First-principles data

According to r²SCAN, the Σ29 (520)[001] symmetric tilt grain boundary in fcc Al (remark: this method missed its lab check) has a γ_GB of 0.687 J/m² and an area-normalised excess volume of 0.50 angstrom.
At the r²SCAN level, the Σ11 (332)[1-10] symmetric tilt grain boundary in rock-salt TaC (remark: not checked against measurements; a lower structure may exist) shows a γ_GB of 2.079 J/m² and an area-normalised excess volume of 0.17 angstrom.
According to PBEsol, the asymmetric 38.8° grain boundary (-8 -11 10)/(16 -5 -2) (Σ95) in fcc Ir (remark: not checked against measurements) has a γ_GB of 2.1 J/m².
At the RPBE level, the Σ17[001](410) symmetric tilt GB in BCC Mo (remark: the same calculation in r2SCAN missed its lab check) shows a γ_GB of 1.904 J/m².
According to PBEsol, the Σ49 (9-14)[11-2] symmetric tilt grain boundary in bcc W (remark: the same calculation in r2SCAN missed its lab check) has a γ_GB of 2.878 J/m².
According to r²SCAN, the Σ41 (540)[001] symmetric tilt grain boundary in CsCl-type RhAl (remark: not checked against measurements; a lower structure may exist) has a γ_GB of 1.34 J/m² and an area-normalised excess volume of 0.32 angstrom.
According to RPBE, the asymmetric tilt GB with tilt axis [110], misorientation angle 45.0° and boundary planes (2̄ 2 7) and (5̄ 5 3) in CsCl-type NiAl (remark: not checked against measurements) has a γ_GB of 0.95 J/m².
At the PBEsol level, the asymmetric 40.5° grain boundary (5 -14 3)/(-5 -13 6) (Σ23) in bcc Ta (remark: not checked against measurements) shows a γ_GB of 1.41 J/m².
At the HSE06 level, the Σ31 (7-32)[11-2] symmetric tilt grain boundary in diamond-cubic Si (remark: not checked against measurements; may depend on the cell's size) shows a γ_GB of 0.792 J/m².
According to RPBE, the (433) TB in C11b WSi₂ (remark: not checked against measurements) has a γ_GB of 1.616 J/m².
According to RPBE, Σ3 (111)[11̄0] symmetric tilt grain boundary in fcc Au (remark: the same calculation in r2SCAN missed its lab check; sensitive to the k-points) has a γ_GB of 0.013 J/m².
According to RPBE, the 67° (4̄ 7 1̄)/(1 6̄ 13) asymmetric grain boundary in C11b MoSi₂ (remark: not checked against measurements) has a γ_GB of 1.97 J/m².
At the RPBE level, the Σ3 (111)[1-10] symmetric tilt grain boundary in rock-salt TiN (remark: not checked against measurements) shows a γ_GB of 0.389 J/m².
At the r²SCAN level, the (30-31) twin boundary in WC-type TaN (remark: not checked against measurements) shows a γ_GB of 2.506 J/m² and an area-normalised excess volume of 0.67 angstrom.
According to PBEsol, Σ3 (111)[11̄0] symmetric tilt grain boundary in fcc Cu (remark: the same calculation in r2SCAN missed its lab check; sensitive to the k-points) has a γ_GB of 0.020 J/m².
At the RPBE level, the 78° asymmetrical (7̄ 4̄ 5)//(8̄ 1̄ 5̄) grain boundary of CuAl₂ (θ phase) (remark: not checked against measurements; sensitive to the k-points) shows a γ_GB of 0.44 J/m².
According to r²SCAN, the (101̄3)[12̄10] symmetrical tilt boundary in hexagonal close-packed zirconium (remark: this method missed its lab check) has a γ_GB of 0.324 J/m² and an area-normalised excess volume of 0.00 angstrom.
At the r²SCAN level, the hcp Os twin boundary with twin plane (213̄2) (remark: this method missed its lab check) shows a γ_GB of 2.576 J/m² and an area-normalised excess volume of 0.33 angstrom.
According to r²SCAN, the Σ83 (119)[1-10] symmetric tilt grain boundary in rock-salt MgO (remark: not checked against measurements) has a γ_GB of 2.058 J/m² and an excess volume normalized by grain boundary area of 1.07 angstrom.
At the r²SCAN level, the Σ25 (534)[11-2] symmetric tilt grain boundary in fcc Rh (remark: this method missed its lab check) shows a γ_GB of 1.33 J/m² and an area-normalised excess volume of 0.25 angstrom.
At the r²SCAN level, the asymmetric 53° grain boundary (12 -10 -2 3)/(-4 -6 10 13) in hcp Ru (remark: not checked against measurements) shows a γ_GB of 2.04 J/m².
At the HSE06 level, the Σ9 (111)/(-1-15)[1-10] asymmetric tilt grain boundary in diamond-cubic Ge (remark: not checked against measurements) shows a γ_GB of 0.614 J/m².
At the PBEsol level, the Σ3 (110)/(114)[1-10] asymmetric tilt grain boundary in fluorite NiSi2 (remark: not checked against measurements) shows a γ_GB of 0.841 J/m².
At the RPBE level, the Σ29 (423)[11-2] symmetric tilt grain boundary in fluorite CoSi2 (remark: not checked against measurements; may include another fault beside the boundary; a lower structure may exist) shows a γ_GB of 1.084 J/m².
At the PBEsol level, the Σ35 (513)[11-2] symmetric tilt grain boundary in rock-salt HfN (remark: not checked against measurements) shows a γ_GB of 2.244 J/m².
At the PBEsol level, the (122) twin boundary in MnP-type NiSi (remark: not checked against measurements) shows a γ_GB of 0.986 J/m².
According to r²SCAN, the (22-43) twin boundary in WC-type WC (remark: not checked against measurements) has a γ_GB of 4.278 J/m² and an area-normalised excess volume of 0.37 angstrom.
At the RPBE level, the Σ5 (430)/(100)[001] asymmetric tilt grain boundary in CsCl-type RuAl (remark: not checked against measurements; may depend on the cell's size) shows a γ_GB of 1.270 J/m².
At the PBEsol level, the Σ11 (113)[1-10] symmetric tilt grain boundary in rock-salt ZrN (remark: not checked against measurements) shows a γ_GB of 2.552 J/m².
According to r²SCAN, the (30-34) twin boundary in WC-type MoP (remark: not checked against measurements) has a γ_GB of 1.488 J/m² and an area-normalised excess volume of 0.18 angstrom.
According to r²SCAN, the (10-14)[1-210] symmetric tilt grain boundary in AlB2-type TiB2 (remark: not checked against measurements) has a γ_GB of 3.01 J/m² and an area-normalised excess volume of 0.30 angstrom.
According to RPBE, the asymmetric 83° grain boundary (0 1 -3)/(-5 6 7) in D022 Al3Ti (remark: not checked against measurements) has a γ_GB of 1.21 J/m².